| formula | space group | system | functional | result | measured |
|---|---|---|---|---|---|
| AgCu2O4 | Imma | under biaxial strain of -1% in the (010) plane | PBEsol | R(589 nm) 40.01 %; refractive index at 589 nm 2.623; k at 589 nm 2.089; refractive index at 193 nm 1.549; k at 193 nm 1.365 | - |
| CoFeSe | P-3m1 | - | r²SCAN+D3(BJ) | R(589 nm) 45.02 %; refractive index at 589 nm 3.693; k at 589 nm 2.201; refractive index at 193 nm 1.946; k at 193 nm 1.783 | - |
| Cr2Ir2CoNi | Pm | - | r2SCAN | R(589 nm) 69.95 %; refractive index at 589 nm 4.297; k at 589 nm 5.398; refractive index at 193 nm 1.004; k at 193 nm 2.394 | - |
| C2GaInNb4 | P-6m2 | - | r2SCAN | R(589 nm) 46.77 %; refractive index at 589 nm 3.935; k at 589 nm 2.284; refractive index at 193 nm 2.052; k at 193 nm 2.360 | - |
| MoPd4W | P4/mmm | - | r2SCAN | R(589 nm) 62.74 %; refractive index at 589 nm 2.379; k at 589 nm 3.758; refractive index at 193 nm 1.069; k at 193 nm 2.422 | - |
| As6BIn5 | Pm | +2% biaxial strain parallel to (001), zero out-of-plane strain | r2SCAN | R(589 nm) 37.48 %; refractive index at 589 nm 3.733; k at 589 nm 1.217; refractive index at 193 nm 1.181; k at 193 nm 2.399 | - |
| Co3Nb2Ru | R-3m | - | PBEsol | R(589 nm) 66.22 %; refractive index at 589 nm 2.936; refractive index at 193 nm 1.022; k at 193 nm 2.643 | - |
| LaCuO3 | R-3c | -2% uniaxial strain along [0001] | r2SCAN | R(589 nm) 42.24 %; refractive index at 589 nm 1.269; k at 589 nm 1.908; refractive index at 193 nm 2.078; k at 193 nm 1.024 | - |
| Pb2S3Se | Pmc2_1 | - | SG4 | R(589 nm) 41.41 %; refractive index at 589 nm 3.983; k at 589 nm 1.536; refractive index at 193 nm 1.330; k at 193 nm 1.922 | - |
| CaPdMg6 | P4/mmm | - | PBEsol | R(589 nm) 75.83 %; refractive index at 589 nm 1.220; k at 589 nm 3.908; refractive index at 193 nm 0.332; k at 193 nm 1.236 | - |
| TiCu3 | Pmmn | - | LDA | R(589 nm) 52.16 %; refractive index at 589 nm 2.990; k at 589 nm 3.014; refractive index at 193 nm 1.511; k at 193 nm 1.857 | - |
| AgCl6Cu | R-3 | external pressure of 3 GPa | r2SCAN | R(589 nm) 53.81 %; refractive index at 589 nm 1.427; k at 589 nm 2.543; refractive index at 193 nm 1.817; k at 193 nm 0.119 | - |
| C2CdTlZr4 | P-6m2 | - | PBEsol | R(589 nm) 49.74 %; refractive index at 589 nm 3.142; k at 589 nm 2.802; refractive index at 193 nm 1.662; k at 193 nm 2.291 | - |
| alpha-Cr | - | under biaxial strain of -0.5% in the (001) plane | r2SCAN | R(589 nm) 61.99 %; refractive index at 589 nm 5.032; refractive index at 193 nm 0.512 | unstrained Cr (Im-3m): refractive index = 3.2 (at 633 nm) |
| HfPTi | P-62m | uniaxially strained by -0.5% along [11-20] | rMS-RPBEl | R(589 nm) 62.32 %; refractive index at 589 nm 2.977; k at 589 nm 3.973; refractive index at 193 nm 2.218; k at 193 nm 2.282 | - |
| Cu4Se3 | I4_1/amd | - | PBEsol | R(589 nm) 29.77 %; refractive index at 589 nm 2.222; k at 589 nm 1.508; refractive index at 193 nm 1.697; k at 193 nm 1.515 | - |